TASK on r2SCAN geometries predicts that Si3Ge (P-4m2) with C on 1.04% of the Si sites (3.8×10²⁰ cm⁻³) (ordered alloy, periodic array of neutral dopants, site beside 4 Si, at the undoped r2SCAN lattice, site symmetry -42m, no spin-orbit coupling) (remark: not checked against measurements; another form is close in energy, and other methods may prefer it) has an energy of the conduction valley at 0.33 of the way from Γ to Z relative to the band edge (undoped host) of 0.254 eV and a change on doping in the energy of the conduction valley at 0.33 of the way from Γ to Z relative to the band edge of 0.021 eV.